Computed values

HfGeTe₄ [Cmc2₁, orthorhombic], neutral Ge vacancy defect, Ge-rich by r²SCAN+rVV10 => E_f 1.43 eV
hexagonal Dy₂O₃, O-site C, site 1a at 0 0 0 by r²SCAN with HSE06 band edges (remark: further charges may be stable) => emission FWHM at 300 K for electron capture in charge state 0 0.54 eV
SrLaAsSe [R3m], Se on As's site by HSE06 => (1+/0) donor level above the valence band 1.35 eV, (1+/0) donor level below the conduction band 0.02 eV
YGa6 [P4/nbm], (001) surface, ending in half a plane of Y over Ga by r2SCAN => directionally averaged tensile surface stress 2.7 N/m
Sr₃TeS₂ [Immm, orthorhombic], Sr-site Li, site 2a at 0 0 0 by r²SCAN+rVV10 with HSE06 band edges (remark: further charges may be stable) => ZPL of the conduction-band-to-defect transition (initial charge state 0) 2.31 eV, Franck-Condon shift d_FC for capture of an electron by a center of charge 0 0.43 eV, mean phonon energy ħω for electron capture at q = 0 22 meV, HR factor S, lower limit (e⁻ capture, charge state 0) 19.7, classical energy barrier to non-radiative electron capture by the defect in charge state 0 2.08 eV, PL band maximum ħω_max for radiative capture of a CBM electron in charge state 0 1.88 eV
α-Cu3V2O8 [P-1], (001) surface, ending in O over O and Cu by r2SCAN => surface energy γ 0.60 J/m2
ordered Sc₃.₅Ga₁.₅N [Cmmm, orthorhombic], (100) surface plane, outermost layer Sc₇Ga₃N₂, subsurface Sc₇Ga₃N₂ by r2SCAN => workfunction 3.21 eV
AgAlTeSe [I2₁2₁2₁, orthorhombic], (101) surface plane, outermost layer Te, subsurface Al, from the bulk band edges by HSE06 => ionization energy 6.09 eV
Na₃OCl [Pm-3m, cubic], Cl vacancy defect, in the growth that favours it most by r²SCAN with HSE06 band edges => defect formation enthalpy with the Fermi energy at midgap -0.52 eV
RuRh4Al5 [P4/mmm], (001) surface, ending in Rh over Al by r2SCAN => workfunction 4.19 eV
CsCl-type CsI, I diffusion via vacancies, q=+1 by RPA+ on HSE06's orbitals (remark: not checked against measurements) => barrier height for a single migration step of 4.62 Å (shortest jump length) 0.33 eV
Ge₀.₇₅Pb₀.₂₅Se [Pnma, orthorhombic], random solid solution by HSE06 => theoretical energy gap including spin-orbit interaction 1.33 eV, theoretical minimum direct band gap 1.54 eV
zinc-blende ZnS, S-site F by DD-RSH-CAM => (1+/1-) transition level above the valence band 3.12 eV, (1+/1-) transition level below the conduction band 0.96 eV
PbO (lead oxide) [P4/nmm, tetragonal] by HSE06 => theoretical energy band gap of an isolated layer 3.64 eV
CaF2 [Fm-3m], interstitial Ca by HSE06 => emission FWHM at 300 K for hole capture in charge state +1 0.67 eV
AgNiSbS₃ [P2₁2₁2₁, orthorhombic], self-localized electron by r2SCAN (remark: no self-trapped carrier was found) => stabilisation energy of the self-trapped state 0.00 eV
BaTeO₃ [P2₁/m, monoclinic], O-site N, site 2e at 0.85 0.25 0.89, in the growth that favours it most by r²SCAN with HSE06 band edges (remark: further charges may be stable) => defect formation enthalpy with the Fermi energy at midgap 3.60 eV
BaLa₂PdO₅ (barium lanthanum palladium oxide) [P4/mbm, tetragonal], (100) surface plane, outermost layer La, subsurface 2 O, from the bulk band edges by HSE06 => ionization energy 4.49 eV
cubic TiAl₃, (111) surface plane, outermost layer TiAl₃, subsurface TiAl₃ by r2SCAN => workfunction 4.42 eV
ordered Hg₀.₅Zn₀.₅S [P-4m2, tetragonal], (001) surface plane, outermost layer a half layer of Hg, subsurface S by r2SCAN => perpendicular relaxation of the outermost mercury atoms away from the slab's central plane -1.17 angstrom
CaAl2Si2-type BaMg₂As₂, interstitial H, in the growth that favours it most by r²SCAN+rVV10 with HSE06 band edges => formation energy in the +1 charge state with the Fermi level at the valence band maximum 0.73 eV, formation energy in the -1 charge state with the Fermi level at the valence band maximum 2.19 eV
Ag₆SiO₄(SO₄) [I4₁/amd, tetragonal], (001) surface plane, outermost layer a half layer of Ag, subsurface 4 O by r2SCAN => surface energy γ 0.94 J/m2
LaSe2 [P21/c], N on Se's site, site 4e at 0.5 0.68 0.38 by r²SCAN+rVV10 with HSE06 band edges => (0/1-) acceptor level above the valence band 0.01 eV, (0/1-) acceptor level below the conduction band 0.67 eV
BaAu₂SnS₄ (barium gold tin sulfide) [C222₁, orthorhombic], S-site N, site 8c at 0.22 0.32 0.01 by r²SCAN+rVV10 with HSE06 band edges (remark: further charges may be stable) => unpaired-spin count for q = 0 1, unpaired-spin count for q = -1 0.00
YBiF₆ (yttrium bismuth fluoride) [Fm-3m, cubic], (100) surface plane, outermost layer F, subsurface YBiF₄, from the bulk band edges by HSE06 => ionization energy 9.51 eV
ferroelectric orthorhombic HfO₂, Hf-site Al complexed with Hf-site Al by PBE0 (remark: the host may rearrange around Al_Hf–Al_Hf(0)) => (0/2-) transition level above the valence band 2.05 eV
Cu₂CdGeSe₂S₂ [Fmm2, orthorhombic], Ge vacancy defect by HSE06 => (2+/1+) double donor level above the valence band 0.39 eV, (2+/1+) double donor level below the conduction band 0.83 eV, (1-/2-) double acceptor level above the valence band 0.86 eV, (1-/2-) double acceptor level below the conduction band 0.36 eV
LuV₀.₅Rh₀.₅O₃ [Pnma, orthorhombic], random solid solution by r²SCAN+U => average volume per atom 11.0 Å^3/atom
wadeite (K₂ZrSi₃O₉), Si-site Al by r²SCAN with HSE06 band edges (remark: further charges may be stable) => ZPL of the conduction-band-to-defect transition (initial charge state 0) 4.79 eV, Franck-Condon shift d_FC for capture of an electron by a center of charge 0 1.73 eV, mean phonon energy ħω for electron capture at q = 0 61 meV, HR factor S, lower limit (e⁻ capture, charge state 0) 28.2, classical energy barrier to non-radiative electron capture by the defect in charge state 0 1.35 eV, PL band maximum ħω_max for radiative capture of a CBM electron in charge state 0 3.05 eV
SnS (tin sulfide) [Pnma, orthorhombic] by r²SCAN+rVV10 => layer exfoliation energy 31.2 meV/Å², E_exfoliation 137 meV/atom, monolayer ionization energy 4.95 eV
MgCuAs (magnesium copper arsenide) [P4/nmm, tetragonal], (001) surface plane, outermost layer Mg, subsurface As, from the bulk band edges by HSE06 => electron affinity χ 3.09 eV
Ta3GaC2 [P63/mmc], dilute Al solute by r2SCAN (remark: it replaces Ga; with a chemical potential of -0.29 eV for the replaced atom) => solution enthalpy referenced to the pure solute element -0.34 eV